compound  symmetry  case  theory  density of states within about 0.2 eV of the Fermi level [states/eV per atom]  mean Fermi velocity [10⁵ m/s]
Li₂LaCd  Fm-3m  using the Li₂LaIn cell parameters  r2SCAN meta-GGA  1.034  2.966